## platinum monogermanide [#194]
PBEsol results
reflectivity R(λ = 589 nm): 62.35 %
refractive index at 589 nm: 2.239
extinction coefficient at 193 nm: 2.274

## TiPtO<sub>4</sub> [#44]
rev-vdW-DF2 results
reflectivity R(λ = 589 nm): 33.21 %
refractive index at 589 nm: 3.547
extinction coefficient at 589 nm: 0.754
refractive index at 193 nm: 1.829
extinction coefficient at 193 nm: 1.747